amorphous InGaZnO4 (cooled at 270 K/ps), H atom (of a hydroxyl; nearest O at 0.987 and 1.83 Å; its O has Zn at 1.97 Å (which has 4 O), In at 2.29 Å (6 O), In at 2.50 Å (6 O)) at interstitial H (charge -1; as a hydroxyl; nearest metals Zn at 2.2 Å, Zn at 2.3 Å, In at 2.5 Å, In at 2.6 Å and In at 2.7 Å); HSE06 on r2SCAN geometries (remark: such values missed their lab check, which had only other elements; a learned potential made the glass; metals trap two of the electrons, and in HSE06 such forms are almost never as stable as charge +1; includes a lasting rearrangement of the glass); NQCC C_Q for ²H 0.226 MHz; quadrupole asymmetry parameter η 0.04